Calculated properties

formula; case; functional; remark; thermochemical threshold at 0 K [eV]
the gas-phase dissociative ionization e⁻ + BMe2(OPh) → BMe2⁺ + OPh + 2 e⁻; -; B2GP-PLYP-D3(BJ)//ωB97X-D3(BJ); "not checked against measurements; spin-contaminated"; 11.20
the gas-phase ion-pair formation e⁻ + Hf(OMe)4(PMe3) → Hf(OMe)4⁻ + PMe3⁺ + e⁻; -; B2GP-PLYP-D3(BJ)//ωB97X-D3(BJ); not checked against measurements; 9.10
dissociative electron capture by SeCl(NiPr2) in the gas phase giving SeCl + NiPr2⁻; -; CCSD(T)//ωB97X-D3(BJ); not checked against measurements; 1.57
gas-phase dissociative ionization e⁻ + AlCl2(dmae) → AlCl2⁺ + dmae + 2 e⁻; dmae: 2-dimethylaminoethoxo; CCSD(T)//ωB97X-D3(BJ); not checked against measurements; 14.13